Computed values

bare Ru(0001), reaction Hf(NMe2)4 → C8H23HfN4* + H* (by C-H scission; Hf(NMe2)4 = tetrakis(dimethylamido)hafnium) at a full inhibitor layer of pyridine (bound by pyridine → pyridine*; 2.5 per nm²), 1.57 nm² cell, gas at 10 Pa | transition-state theory on r2SCAN+rVV10 (remark: not checked against measurements; an unconfirmed saddle; the inhibitors move aside, over an unknown barrier; with estimated vibrations) | Arrhenius activation energy E_a with the adsorbed state as initial state, T = 250 °C: 0.87 eV | log10 of the attempt frequency for reaction from the adsorbed state in s⁻¹ at 250 °C: 8.6 | decadic logarithm of the rate coefficient in s⁻¹ for reaction out of the adsorbed state at 250 °C: 0.2 | log10 of the rate constant of the reverse reaction in s⁻¹ at 250 °C: 8.5 | log10 of the reaction probability at 250 °C: -10.7
a-Si3N4 with an areal density of 4.3 per nm² for NH2 and 4.3 per nm² for NH, reaction N-H* + MoCl5 → N-MoCl4* + HCl at a full inhibitor layer of benzotriazole (bound by benzotriazole + NH2* → C6H4N3* + NH3; 3.4 per nm²), less one molecule per cell,, 1.16 nm² cell, gas at 10 Pa | transition-state theory on r2SCAN+rVV10 (remark: not checked against measurements; from a constrained structure, not a true saddle; its edge-sharing tetrahedra may be unusually reactive; one patch of a glass that a learned potential made; the products lie above the transition state; the slab has a lower form; with estimated vibrations) | Arrhenius activation energy E_a with the adsorbed state as initial state, T = 400 °C: 0.52 eV | log10 of the attempt frequency for reaction from the adsorbed state in s⁻¹ at 400 °C: 13.2 | decadic logarithm of the rate coefficient in s⁻¹ for reaction out of the adsorbed state at 400 °C: 9.3 | log10 of the reaction probability at 400 °C: -1.1
clean W(110) surface, reaction [S]* + HfCp2Me2 → Me* + [S]Hf(C5H5)2Me* (HfCp2Me2 = bis(cyclopentadienyl)dimethylhafnium) at a full inhibitor layer of butanethiol (bound by BuSH → C4H9* + S* + ½ H2; 2.7 per nm²), 1.48 nm² cell, gas at 10 Pa | transition-state theory on optB88-vdW//r2SCAN+rVV10 (remark: not checked against measurements; from a constrained structure, not a true saddle; with estimated vibrations) | Arrhenius activation energy E_a with the adsorbed state as initial state, T = 250 °C: 1.17 eV | decadic logarithm of the rate coefficient in s⁻¹ for reaction out of the adsorbed state at 250 °C: -1.3 | log10 of the rate constant of the reverse reaction in s⁻¹ at 250 °C: 11.7 | log10 of the gross forward rate per site in s⁻¹ at 250 °C, not corrected for the reverse reaction: -6.8
dried amorphous SiO2 surface exposing strained Si sites (free OH density 1.4 nm⁻²), reaction SnCl4 → SnCl3* + Cl* (opening one of the surface's Si-O bonds), 1.45 nm² cell, gas at 10 Pa | transition-state theory on rev-vdW-DF2//r2SCAN+rVV10 (remark: this method missed its lab check on sticking probabilities; an unconfirmed saddle; one patch of a glass that a learned potential made; the slab has a lower form; with estimated vibrations) | Arrhenius activation energy E_a with the adsorbed state as initial state, T = 250 °C: 0.65 eV | decadic logarithm of the rate coefficient in s⁻¹ for reaction out of the adsorbed state at 250 °C: 6.9 | log10 of the rate constant of the reverse reaction in s⁻¹ at 250 °C: -7.3 | log10 of the reaction probability at 250 °C: -4.4
clean Mo(110) surface, reaction HfCl4 → HfCl3* + Cl* at a full inhibitor layer of butanal (bound by butanal → C4H7O* + ½ H2; 5.9 per nm²), 1.54 nm² cell, gas at 10 Pa | transition-state theory on optB88-vdW//r2SCAN+rVV10 (remark: not checked against measurements; from a constrained structure, not a true saddle; includes a rearrangement of the surface; the top may be a constrained point on the way into the layer; with estimated vibrations) | Arrhenius activation energy E_a with the adsorbed state as initial state, T = 250 °C: 1.02 eV | decadic logarithm of the rate coefficient in s⁻¹ for reaction out of the adsorbed state at 250 °C: 3.0 | log10 of the gross forward rate per site in s⁻¹ at 250 °C, not corrected for the reverse reaction: -4.7
amorphous Al2O3 surface bearing 7.2 OH groups per nm², reaction O-H* + GeCl4 → O-GeCl3* + HCl, 1.11 nm² cell, gas at 10 Pa | transition-state theory on optB88-vdW//r2SCAN+rVV10 (remark: r2SCAN+rVV10 missed its lab check on sticking probabilities; includes a surface proton's move; one patch of a glass that a learned potential made; the slab has a lower form) | Arrhenius activation energy E_a with the adsorbed state as initial state, T = 250 °C: 0.16 eV | decadic logarithm of the rate coefficient in s⁻¹ for reaction out of the adsorbed state at 250 °C: 10.9
amorphous HfO2 with 6.7 OH per nm², reaction O-H* + Ru(tmm)(CO)3 → O-Ru(CO)3(tmm·H)* (Ru(tmm)(CO)3 = tricarbonyl(trimethylenemethane)ruthenium) at a full inhibitor layer of (dimethylamino)trimethylsilane (bound by SiMe3(NMe2) + H* → SiC3H9* + C2H7N; 2.5 per nm²), 1.19 nm² cell, gas at 10 Pa | transition-state theory on rev-vdW-DF2//r2SCAN+rVV10 (remark: not checked against measurements; from a constrained structure, not a true saddle; one patch of a glass that a learned potential made; with estimated vibrations) | Arrhenius activation energy E_a with the adsorbed state as initial state, T = 250 °C: 2.26 eV | decadic logarithm of the rate coefficient in s⁻¹ for reaction out of the adsorbed state at 250 °C: -9.9 | log10 of the rate constant of the reverse reaction in s⁻¹ at 250 °C: 4.2 | log10 of the gross forward rate per site in s⁻¹ at 250 °C, not corrected for the reverse reaction: -19.0
clean Cu(111) surface, reaction [C4H9S]* + AlCl3 → Cl* + [C4H9S]AlCl2 at a full inhibitor layer of butanethiol (bound by BuSH → C4H9S* + ½ H2; 6.1 per nm²), 1.48 nm² cell, gas at 10 Pa | transition-state theory on rev-vdW-DF2//r2SCAN+rVV10 (remark: not checked against measurements; with estimated vibrations) | Arrhenius activation energy E_a with the adsorbed state as initial state, T = 250 °C: 2.18 eV | decadic logarithm of the rate coefficient in s⁻¹ for reaction out of the adsorbed state at 250 °C: -8.3 | log10 of the rate constant of the reverse reaction in s⁻¹ at 250 °C: 11.7 | log10 of the reaction probability at 250 °C: -21.8
Cu2O(100) surface bearing 5.6 bridging OH groups per nm², representing the native oxide of copper, reaction C2H5O* + H2 → EtOH + H* at a full inhibitor layer of ethanol (bound by EtOH + OH* → C2H5O* + H2O; 5.6 per nm²), 1.43 nm² cell, gas at 10 Pa | transition-state theory on HSE06-D3(BJ)//r2SCAN+rVV10 (remark: r2SCAN+rVV10 missed its lab check on layers' densities and losses) | Arrhenius activation energy E_a with the adsorbed state as initial state, T = 250 °C: 1.17 eV | decadic logarithm of the rate coefficient in s⁻¹ for reaction out of the adsorbed state at 250 °C: -1.9 | log10 of the rate constant of the reverse reaction in s⁻¹ at 250 °C: 8.6 | log10 of the reaction probability at 250 °C: -13.8
bare TiN(100), reaction HfCpCl3 → Hf(C5H5)Cl2* + Cl* (HfCpCl3 = trichloro(cyclopentadienyl)hafnium), 1.16 nm² cell, gas at 10 Pa | transition-state theory on optB88-vdW//r2SCAN+rVV10 (remark: r2SCAN+rVV10 missed its lab check on sticking probabilities) | Arrhenius activation energy E_a with the adsorbed state as initial state, T = 250 °C: 0.48 eV | decadic logarithm of the rate coefficient in s⁻¹ for reaction out of the adsorbed state at 250 °C: 8.3 | log10 of the rate constant of the reverse reaction in s⁻¹ at 250 °C: 8.7 | log10 of the gross forward rate per site in s⁻¹ at 250 °C, not corrected for the reverse reaction: 4.1
amorphous TiO2 with 4.1 OH per nm² plus the O-MoO2Cl* groups left by O-H* + MoO2Cl2 → O-MoO2Cl* + HCl, reaction MoO2Cl* + H2 → MoHO2* + HCl, 1.46 nm² cell, gas at 10 Pa | transition-state theory on HSE06-D3(BJ)//r2SCAN+rVV10 (remark: not checked against measurements; one patch of a glass that a learned potential made; the precursor's own reaction is doubtful) | Arrhenius activation energy E_a with the adsorbed state as initial state, T = 250 °C: 1.33 eV | decadic logarithm of the rate coefficient in s⁻¹ for reaction out of the adsorbed state at 250 °C: -3.6 | log10 of the rate constant of the reverse reaction in s⁻¹ at 250 °C: 5.5 | Arrhenius activation energy for product desorption into the gas phase at 250 °C: 0.35 eV | common logarithm of k_des in s⁻¹ for the volatile product at 250 °C: 11.7 | log10 of the reaction probability at 250 °C: -15.8